Simulation summary

hydroxyl-covered m-HfO2(-111) with terminal OH at 2.3/nm², bridging OH at 2.3/nm² and H2O at 2.3/nm², surface Hf atom (bonded to 6 O, and to O of the adsorbate; 2.0 Å below the adsorbate-free surface's top heavy atom) beside adsorbed atomic O, coverage = 0.76/nm2 / PBEsol ΔSCF on r2SCAN+rVV10 geometries (remark: its lab check passed, but had no case like this; its calibration, in a metal, may not carry over; less sure for a transition metal in a compound) / E_B(Hf 4f7/2) (adsorbate-free surface E_vac = 0, calibrated to one experimental line) 20.56 eV
Al(C2H5)Cp adsorbed on Al-terminated D023-ZrAl3(110) / rev-vdW-DF2 (remark: some starts fell apart, so it may be short-lived) / total net Bader charge summed over the adsorbate atoms -0.46 e / ΔWF on adsorption, 1.47 nm² per adsorbate -0.29 eV / harmonic ν_max of the adsorbate 3142 cm^-1
α-quartz SiO2(10-10) bearing 7.6 vicinal Si-OH per nm², surface O atom (bonded to H, and to O of the adsorbate; accepting an H bond from O, donating an H bond to O; 0.5 Å above the adsorbate-free surface's top heavy atom) beside reacted atomic O (turned into HO2 (with OH from the slab, on Si)), coverage = 0.76/nm2 / PBEsol ΔSCF on r2SCAN+rVV10 geometries (remark: its lab check passed, but had no case like this; other products may be lower; less sure, as electrons probably drifted into a level that the hole pulls down) / E_B(O 1s) (adsorbate-free surface E_vac = 0, calibrated to one experimental line) 539.75 eV / O 1s CLS relative to the substrate component 1.68 eV
O_i at the SiO2/Al0.25Ga0.75N interface for both polarities of Al0.25Ga0.75N, 0.5 Å into the amorphous SiO2 from interface 2, the N face, (000-1), of Al0.25Ga0.75N against SiO2, bonded to 1 Ga + 1 Si at charge +2, bonded to 1 Ga + 1 Si at charge -2 / HSE (remark: one site in one model; the defect moves or rebonds away from this site) / spin-only total magnetic moment of the supercell, charge state +2 2 μB / distance from the O atom to its nearest bonded neighbor, Si, in the +2 charge state 1.586 Å / IAO-based partial atomic charge on O at total charge +2 -0.85 e / maximum on-site spin moment from Hirshfeld partitioning, on O, charge state +2 0.91 μB